PBEsol gives rhombohedral molybdenum chromium silicide (Mo3Cr3Si2) [R32] a calculated band gap of 0.0 eV.
PBE predicts that wurtzite SiGe [P63mc] (-4.5% uniaxial strain along [11-20]) has a mean transverse strain of 0.772 %.
PBEsol gives a sheet of ordered In0.5Ga0.5Te (remark: doubtful) an electron affinity of 4.0 eV.
HSE06 gives hexagonal copper nickel selenide (Cu2NiSe3) [P-6m2] a largest spin moment on one atom of 1.397 μB.
r2SCAN predicts that cubic Pd-Fe compound PdFe [Pm-3m] (remark: not the ground state) has a formation energy of 0.0 eV per atom.
PBEsol predicts that ScTlSe2 [R-3m] has a hole mass (harmonic mean over directions) of 0.210 m_e.
PET-MAD-S 1.6 (machine-learned potential) gives trigonal indium gallium antimonide (In2GaSb3) [P3m1] a lowest optical phonon at the zone centre (negative if imaginary) of 35.61 cm⁻¹.
LDA predicts that Ag2MgC2O6 [R-3] has a formation energy of -1.5 eV per atom.
PBEsol predicts that orthorhombic Cu-Mn compound Cu3Mn [Pmmm] (+3% biaxial strain in the (001) plane) has a longest distance from Mn to its first shell of neighbours of 2.620 Å and a strain normal to the (001) plane of -1.877 %.
PBE predicts that rhombohedral NaLuS2 (sodium lutetium sulfide) [R-3m] (+3.6% shear strain between [1-100] and [11-20]) has a lowest optical phonon at the zone centre (negative if imaginary) of 107.5 cm⁻¹.
revTPSS gives rhombohedral CdPbSSe [R3m] (+2% uniaxial strain along [0001]) an energy relative to the unstrained cell of 1.572 meV/atom and a uniaxial stress, positive in tension of 1.064 GPa.
MACE-MPA-0 (machine-learned potential) predicts that trigonal Au-Cu-Sn compound AuCuSn2 [P-3m1] (+3% biaxial strain in the (0001) plane, other dimensions held) has an energy relative to the unstrained cell of 16.99 meV/atom and a mean in-plane stress, positive in tension of 3.869 GPa.
EAM (force field) gives monoclinic Ti-W compound TiW [P21/m] (+1.5% biaxial strain in the (001) plane) a volume of 17 Å³ per atom.
PBE+D3(BJ) predicts that trigonal ZrTe2 (zirconium ditelluride) [P-3m1] has a volume of 28 Å³ per atom.
PBEsol predicts that cubic Li-Ca-Ga compound LiCaGa2 [F-43m] has a density of states within about 0.2 eV of the Fermi level of 0.482 states/eV per atom and a mean Fermi velocity of 5.719 10⁵ m/s.
SevenNet-l3i5 (machine-learned potential) gives cubic strontium cadmium rhenium oxide (Sr2CdReO6) [Fm-3m] a volume of 14 Å³ per atom.
r2SCAN gives tetragonal ZnCu2GeTe4 [I-4] a lattice constant a of 6.023 Å, a lattice constant c of 11.99 Å, a density of 5.921 g/cm³, a mean distance to the nearest neighbour of 2.580 Å, a shortest distance from Zn to its first shell of neighbours of 2.637 Å and a longest distance from Zn to its first shell of neighbours of 2.637 Å. When ZnCu2GeTe4 (stannite, I-42m) is measured, the density is 6.067 g/cm³ (300 K, X-ray).
WC gives rhombohedral GaP (gallium phosphide) [R-3m] (+1.5% biaxial strain in the (0001) plane) a calculated band gap of 0.8 eV. In experiments on unstrained GaP (phase not stated), the band gap is 2.2 eV (indirect (apparently), absorption edge, optical absorption).
GFN1-xTB (tight binding) predicts that tetragonal ordered Ge0.2Si0.8C [I-4m2] (+2.4% biaxial strain in the (001) plane, other dimensions held) has an energy relative to the unstrained cell of 17.77 meV/atom and a mean in-plane stress, positive in tension of 9.876 GPa.
GLLB-SC predicts that BiAlO3 [R3m] (remark: doubtful) has a hole mass (harmonic mean over directions) of 1.121 m_e.
PET-OMat-S (machine-learned potential) gives trigonal In3BP3Sb [P3m1] a formation energy of 0.2 eV per atom.
PBE+D3(BJ) predicts that orthorhombic ordered MoS1.5Se0.5 [Pmm2] (+3.6% biaxial strain in the (010) plane, other dimensions held) has a mean distance to the nearest neighbour of 2.446 Å, a shortest distance from Mo to its first shell of neighbours of 2.412 Å and a longest distance from Mo to its first shell of neighbours of 2.550 Å.
PBEsol predicts that trigonal ordered Cd0.25Hg0.25Zn0.5S [P3m1] (+2% biaxial strain in the (10-10) plane, other dimensions held) (remark: without LO-TO splitting) has a highest zone-center phonon of 313 cm⁻¹.
r2SCAN predicts that rhombohedral GaIn6SbAs6 [R3m] has a volume of 29 Å³ per atom.